Computed values

amorphous Zr52Ba33Hf15 oxide
functional: r²SCAN
remark: a learned potential made the glass
dielectric constant κ (static): 18.0

amorphous ITZO (In:Zn:Sn = 65:20:15)
functional: r²SCAN
remark: a learned potential made the glass
dielectric constant κ (static): 15.3

amorphous silicon sodium magnesium phosphorus oxide (Si0.72Na0.12Mg0.08P0.08O1.78)
functional: r²SCAN
remark: a learned potential made the glass
dielectric constant κ (static): 4.73

amorphous Zn-Si-O (cation ratio Zn:Si = 80:20)
functional: r2SCAN with HSE06's shift
remark: a learned potential made the glass
refractive index at a wavelength of 633 nm: 1.880